Computed values

Compound, Case, Functional, Remark, ⁷¹Ga quadrupolar coupling constant C_Q [MHz]
"a-InGaZnO4 (low density, 5.24 g/cc)", "Ga atom (bonded to 5 O; 2.85 Å from the defect) at an O vacancy holding two H (charge +2; as one H on metal and a hydroxyl; the missing O was bonded to 2 Ga and 2 Zn; nearest metals Ga at 1.8 Å, Ga at 1.9 Å, Zn at 2.6 Å, Zn at 3.4 Å and Zn at 3.6 Å)", HSE06 on r2SCAN geometries, "such values missed their lab check; a learned potential made the glass; includes a lasting rearrangement of the glass; the sign means little, as η is near 1", 22.0